Simulation summary

Compound, System, Method, Remark, Result
wurtzite-type ZnO(0001) capacitor with Si-terminated NiSi2(111) electrodes at zero bias, "8 cation monolayers, fluorite-structured NiSi2 epitaxially strained to the film, atomically sharp interfaces, single domain", HSE06 band edges on the r2SCAN+rVV10 line-up, "this method missed its lab check; carriers spilled into the film in r2SCAN+rVV10, so barriers and fields reflect a pinned band edge, not the interface", n-type Schottky barrier with polarisation pointing away from the interface -0.30 eV; Schottky barrier for electrons ΦBn (P toward the contact) 0.43 eV; depth of the valence-band maximum below the electrode Fermi level (P away from the interface) 2.85 eV; hole SBH at the interface on the head side of the polarization vector 2.12 eV
isolated platinum adatom on Ru(0001) at full hydrogen coverage of the fcc hollows, -, r2SCAN+rVV10, "this method missed its lab check on barriers; a lower route may have been missed; a lower site may have been missed; the adatom is metastable, as it's lower once it enters or rearranges the surface", "Ed (hopping, easiest direction) 0.005 eV"